Computed values

Calculations on cubic YOF (F-43m) with r2SCAN yield a vibrational free energy (50 K) of 57 meV/atom, a vibrational free energy (100 K) of 55 meV/atom, a vibrational free energy (200 K) of 47 meV/atom, a vibrational free energy (298 K) of 30 meV/atom, a vibrational free energy (600 K) of -61 meV/atom and a vibrational free energy (1000 K) of -238 meV/atom. Calculations on monoclinic BaSr₂Cr₂O₈ (C2) with r2SCAN+U yield a formation energy of -2.67 eV/atom. Calculations on AgMg2AlS4 (I-42m) with r2SCAN (remark: signs depend on the cell's orientation) yield a second-harmonic coefficient (d14) of -1.54 pm/V. Calculations on triclinic SrSiO₃ (P-1) with r2SCAN yield a Frohlich coupling (hole) of 9.3 and a Frohlich coupling (electron) of 2.9. Calculations on monoclinic Ca₃HfSi₂O₉ (P2₁/c) with r2SCAN (remark: without LO-TO splitting) yield a highest zone-center phonon of 1051 cm-1. With r2SCAN+U, we obtain for monoclinic SrMn₄O₈ (C2/m) (T = 600 K) a median free path (heat carriers) of 7.3 nm, a median speed (heat carriers) of 3.9 km/s and a median lifetime (heat carriers) of 1.9 ps. With r2SCAN, we obtain for monoclinic Cs₂K₂RuO₄ (C2/m) (T = 300 K) a lattice thermal conductivity of 1.4 W/(m K), an isotopically pure lattice thermal conductivity of 1.4 W/(m K), a lattice thermal conductivity in 100 nm grains of 1.1 W/(m K), a lattice thermal diffusivity of 0.81 mm²/s, an isochoric heat capacity of 1.69 MJ/(m³ K) and a heat capacity weighted anharmonic linewidth percent of frequency of 5.0. With HSE06, we obtain for MnPtHfO6 (P42nm) an electronic permittivity of 6.56, a refractive index of 2.56, a birefringence of 0.180, a reflectance below the gap of 0.192 and an electronic polarisability of 15.3 Å³ per formula unit. Calculations on holes in Ba2GeS4 (P21/m) with r2SCAN with spin–orbit coupling yield a highest power factor over relaxation time (300 K) of 12 ×10¹⁰ W/(m K² s), a highest power factor over relaxation time (600 K) of 25 ×10¹⁰ W/(m K² s) and a highest power factor over relaxation time (900 K) of 34 ×10¹⁰ W/(m K² s). Calculations on AuF (Pnma) with r2SCAN+rVV10 yield a mean phonon frequency (Au) of 126 cm-1 and a mean phonon frequency (F) of 282 cm-1. With HSE06 with spin–orbit coupling, we obtain for electrons in monoclinic Cu₂HgGeSeS₃ (Cm) a Seebeck coefficient at 900 K (doping 1e+18 per cm³) of -389 μV/K, a Seebeck coefficient at 900 K (doping 1e+19 per cm³) of -208 μV/K and a Seebeck coefficient at 900 K (doping 1e+20 per cm³) of -99 μV/K. Calculations on rhombohedral ScBr₃ (R-3) with r2SCAN+rVV10 yield a nearest neighbours (Sc–Br) of 2.65 Å. Calculations on vacancy-ordered double perovskite Rb₂SnBr₆ with r2SCAN with spin–orbit coupling yield a undoped Seebeck coefficient with scattering by density of states (900 K) of -828 μV/K. Calculations on wurtzite-stannite Cu₂CdGeS₄ (Pmn2₁) (T = 300 K) with r2SCAN yield a lattice thermal conductivity of 4.4 W/(m K), an isotopically pure lattice thermal conductivity of 4.4 W/(m K), a lattice thermal conductivity in 100 nm grains of 2.0 W/(m K), a lattice thermal diffusivity of 2.3 mm²/s, an isochoric heat capacity of 1.90 MJ/(m³ K) and a heat capacity weighted anharmonic linewidth percent of frequency of 2.7. Calculations on orthorhombic FeAl₆ (Cmcm) with r2SCAN yield a mean on site force constant (Fe) of 192 N/m and a mean on site force constant (Al) of 123 N/m. With r2SCAN, we obtain for monoclinic Mn₄RhS₈ (C2/m) (T = 300 K) a lattice thermal conductivity of 5.4 W/(m K), an isotopically pure lattice thermal conductivity of 5.4 W/(m K), a lattice thermal conductivity in 100 nm grains of 3.6 W/(m K), a lattice thermal diffusivity of 2.6 mm²/s, an isochoric heat capacity of 2.12 MJ/(m³ K) and a heat capacity weighted anharmonic linewidth percent of frequency of 1.2.